Cd₄Se₄SnTe in R3m, (0001) plane strained biaxially by +2.4%, remaining dimensions unchanged | r²SCAN | density of states within about 0.2 eV of the Fermi level: 0.126 states/eV per atom | energy relative to the unstrained cell: 11.04 meV/atom | mean in-plane stress, positive in tension: 3.075 GPa
trigonal barium disilicide, +1.5% isotropic strain within the (112̄0) plane | GGA-PBEsol | density of states within about 0.2 eV of the Fermi level: 0.355 states/eV per atom | mean Fermi velocity: 5.811 10⁵ m/s | energy relative to the unstrained cell: 3.748 meV/atom | mean in-plane stress, positive in tension: 1.600 GPa
1T-niobium disulfide in P3̄m1, at a pressure of 1 GPa | rev-vdW-DF2 | density of states within about 0.2 eV of the Fermi level: 0.580 states/eV per atom | mean Fermi velocity: 4.576 10⁵ m/s
NiPd2Fe in P4/mmm, -1% biaxial strain in the (001) plane | r²SCAN | density of states within about 0.2 eV of the Fermi level: 0.607 states/eV per atom | spin polarisation near the Fermi level: -58.63 % | largest spin moment on one atom: 3.473 μB | orbital moment of the most magnetic element: 0.055 μB | energy relative to the unstrained cell: 1.953 meV/atom | mean in-plane stress, positive in tension: -2.281 GPa